First-principles data

compound & symmetry & case & method & remark & result \\
\hline
decomposition of adsorbed SiH2Cl2 to adsorbed SiH2Cl and adsorbed Cl on silicon-terminated C54 TiSi2(111) with 5.9 preadsorbed iodine atoms per square nanometer & - & 1.36 nm² cell & r2SCAN+rVV10//rev-vdW-DF2 & the same calculation in rev-vdW-DF2 missed its lab check on clean surfaces' barriers; the layer has a lower arrangement that the search missed; the surface itself rearranges; counts from the reactant's rearranged layer; the saddle is mainly another motion than the bond's breaking; it binds differently on the clean surface; the clean surface's value is doubtful & change in apparent activation energy relative to the clean surface, both measured from the gas phase 1.24 eV \\
amorphous In-Ga-Zn oxide (In:Ga:Zn = 3:1:1) & - & Zn atom (bonded to 4 O at 1.96 to 2.11 Å), defect-free, quenched sample 7 & LAK on r2SCAN geometries & such values missed their lab check; a learned potential made the glass & ⁶⁷Zn quadrupolar coupling constant C_Q 23.3 MHz \\
(001)Ge/GeO2 structure & - & O atom (bonded to 2 Ge at 1.74 to 1.76 Å with an angle of 151°; 3.0 Å from the defect's centre; 1.3 Å into the amorphous GeO2 from the interface) at an O vacancy (charge 0; 0.1 Å into the amorphous GeO2 from the interface) in a stack & HSE06 ΔSCF & atoms' shifts narrowly missed their lab check; one small model of the interface & O 1s binding energy shift relative to the average inside the defect-free amorphous GeO2 -0.72 eV \\
MoP & P-6m2 & Au migration by the vacancy mechanism, on P's site, paired with a vacancy of P & optB86b-vdW on r2SCAN geometries & not checked against measurements & solute–vacancy binding energy (positive = attractive) 0.07 eV \\
tantalum nitride & P-6m2 & interstitial Rh atom (Rh_i) & r2SCAN & - & partial charge on rhodium from Bader analysis -0.71 e; local magnetic moment on Rh 0 Bohr magnetons; relaxation volume 22.8 Å³; minimum Rh-N distance 1.93 Å; minimum Rh-Ta distance 2.32 Å \\
silicon & - & S-Ga pair (SSi–GaSi), in its lowest form at each charge & r2SCAN & - & donor level (+1/0) above E_v 0.62 eV; pressure coefficient of ε(+1/0) − E_V -6 meV/GPa; d(E_C − E_T)/dp, +1/0 level -12 meV/GPa \\
perovskite-phase BaZrO3 with Sn occupying 2 of the Zr sites in 8 formula units & - & one quasi-random cell, stress-free, space group Cmcm, pseudocubic axes a ≤ b ≤ c, single domain at 0 K and fixed strain & LDA & the same calculation in r2SCAN+rVV10 missed its lab check & mean static relative permittivity 36.8; static dielectric constant ε_0 in the a direction 35.1; static dielectric constant along b 35.1; static dielectric constant along c 40.2 \\
gas-phase dissociative electron attachment e⁻ + Al(EtCp)Me → Al(EtCp) + CH3⁻ & - & - & CCSD(T)//ωB97X-D3(BJ) & not checked against measurements & thermochemical reaction threshold ΔE(0 K) 0.96 eV \\
uncovered GaN(10-10) & - & band of the rock of CH3 bonded to Si (the highest in wavenumber of 3 such; 3 modes per cell) at the reacting site after the step SiMe3(NMe2) → SiMe3* + NMe2*, 1.0 nm² cell & r2SCAN+rVV10 & the product may have lower forms & min. harmonic freq. in the band 830 1/cm; harmonic wavenumber of the highest mode in the band 858 1/cm; harmonic frequency ω seen with the IR field perpendicular to the surface plane 857 1/cm; harmonic vibrational wavenumber for polarisation in the surface plane 834 1/cm \\
AlIr & Pm-3m & substitutional Mo on the Al site (MoAl) & r2SCAN & not checked against measurements; the ideal crystal is unstable in this method & Mo impurity formation energy, referenced to bulk Mo and bulk Al 3.69 eV \\
reaction CH3OH* → CH3* + OH* on Ru(10-15) precovered with 2.2 tmm per nm² & - & 1.35 nm² cell, tmm: trimethylenemethane & harmonic transition-state theory on r2SCAN+rVV10//rev-vdW-DF2 & the same calculation in rev-vdW-DF2 missed its lab check on clean surfaces' barriers; the layer rearranges into a lower form than its reference; the layer has a lower arrangement that the search missed; counts from the reactant's rearranged layer; the search may have missed a lower arrangement of the layer & log10 of the forward rate constant in s⁻¹ at 200 °C -2.8; log10 of the forward rate constant in s⁻¹ at 300 °C -0.2; log10 of the forward rate constant in s⁻¹ at 400 °C 1.7 \\
the aqueous cleavage of the Si-C bond of SiF3-C≡CH (a cluster model of a low-k film, as made or after a plasma) by OH⁻ & - & 3 further explicit waters, etchant at 1 mol/L, an alternative to the lowest path found, associative path & r2SCAN-D4/SMD//B3LYP-D4 & this method missed its lab check; rough, as a constrained structure stands in for a saddle & Gibbs free energy barrier at 25 °C (largest rise from the reactants or any preceding minimum) 78.9 kJ mol⁻¹ \\